Simulation summary

- Ca4Ni4Si3Ge [R3]: r2SCAN meta-GGA atomic volume 19 Å3/atom
- Sr2CdAl7 [P-4m2]: DFT-LDA density of states within about 0.2 eV of the Fermi energy 0.224 states/eV per atom
- Ta3MoO8 [I4/mmm]: SevenNet-l3i5 (machine-learned potential) (remark: doubtful: the cell's symmetry or starting geometry may have kept it from a lower structure) G_H 62.81 GPa, Young's modulus (Voigt–Reuss–Hill average) 175.2 GPa
- ScPtCuSn [F-43m]: PET-OMat-S (machine-learned potential) atomic volume 17 Å3/atom
- Zr2Au4Cd3 [P-3m1]: DFT (PBEsol) atomic volume 19 Å3/atom
- Ni9AlSn2 [I4/mmm], I4/mmm ordering, 67% unlike pairs: DFT (PBEsol) magnetic moment 0.0 μ_B/atom
- BiSb3S6 [C2/c]: DFT (PBEsol) (remark: doubtful: the cells may differ in a second way, such as a distortion that only some of them made, so their differences needn't come from the stated change) density of states within about 0.4 eV of the Fermi energy 0.335 states/eV per atom
- V4O9 [Pnma]: HSE06 hybrid DFT (remark: doubtful: the cell isn't fully relaxed) calculated energy gap 0.0 eV
- Ti2W3Sn [Cmmm]: PET-OMat-S (machine-learned potential) enthalpy of formation 0.2 eV atom⁻¹
- Fe3Co2Pd [P-3m1]: MACE-MPA-0 (machine-learned potential) atomic volume 13 Å3/atom
- Ba2Ag4Sn3As [P-4m2]: PET-OMAD-S (machine-learned potential) atomic volume 25 Å3/atom
- WMoC [Pca21], +1.6% axial strain in the [001] direction: optB88-vdW atomic volume 13 Å3/atom